With CHGNet 0.3.0 (machine-learned potential), we obtain for BaSrCa2Ti4O12 [I4/mmm] ((001) in-plane biaxial strain of +3%) a volume of 12.7 Å^3/atom.